DFT results

| Formula | Symmetry | Method | Remark | E_form [eV/atom] |
|---|---|---|---|---|
| Nb2Si2Ta | No. 127 | LDA | doubtful: it includes the strain energy of another functional's geometry | -0.67 |